Computed values

r2SCAN+rVV10 predicts that a surface Ru atom (bonded to 6 Al and 4 Ru, and to Al of the adsorbate; level with the adsorbate-free surface's top heavy atom) beside reacted AlMe2Cl (split into C2H6Al (on Ru) and Cl (on Al and Ru)) on clean RuAl(110) (areal coverage of 1.00 per square nanometer) (remark: other products may be lower) has a d_min(Ru–Al) of 2.57 Å, a maximum bond distance r_max(Ru–Al) of 2.61 Å, a shortest Ru–Ru bond length of 2.79 Å, a longest Ru-Ru bond distance of 3.14 Å and a surface–adsorbate Ru–Al bond length of 2.48 Å.